First-principles data

## a free-standing (112) film of 8 cation layers cut from tetragonal (P42/nmc) ZrO2, indexed on a 3.6 × 3.6 × 5.2 Å cell, with 5 H2O taken up on each face per 37 Å² cell
one-shot HSE06 on r2SCAN+rVV10 orbitals and geometries results
remark: not checked against measurements; the bare film is only metastable; it may have no barrier to the lower form; some molecules are loosely bound and turn easily; sensitive to the arrangement of H; only metastable
IE shift vs. bare film (from bulk Ev, avg. of both faces): -1.08 eV